DFT results

wurtzite gallium(III) nitride (space group P6₃mc), gallium vacancy complexed with a sulfur atom occupying a nitrogen lattice site, charge -1, spin 1/2, about C1 symmetry, nucleus: Ga with 4 N at 1.92 to 1.95 Å, 1.94 Å from the atom with the most spin / PBEsol on HSE06 geometries / C_Q(⁶⁹Ga) 9.74 MHz / Voronoi atomic spin population ρ 0.000 electrons